formula & system & theory & remark & 28-site mean of the magnitude of C_Q = eQV_zz/h for O-17 [MHz] & ¹⁷O C_Q magnitude (min of 28 sites) [MHz] & maximum absolute nuclear quadrupole coupling constant C_Q of oxygen-17 among 28 sites [MHz] & 1σ width of the distribution of oxygen-17 quadrupolar coupling (C_Q) magnitudes over 28 sites [MHz] & mean absolute nuclear quadrupole coupling constant C_Q of oxygen-17 across the 3 sites bonded to 2 indium and 1 gallium neighbours [MHz] & site-averaged ¹⁷O quadrupolar coupling magnitude abs(C_Q) over 3 sites bonded to 2 In, 1 Ga and 1 Zn [MHz] \\
\hline
amorphous InGaZnO_x (In/Ga/Zn molar ratio 4/1/1) & O atom (of those within 4 Å) whose 1s level changes most at interstitial H (charge -1) & LAK on r²SCAN geometries & such values missed their lab check; a learned potential made the glass; some sites aren't minima in HSE06; some sites include a lasting rearrangement of the glass; most sites probably have a lower form & 3.47 & 1.51 & 6.11 & 1.47 & 4.60 & 2.46 \\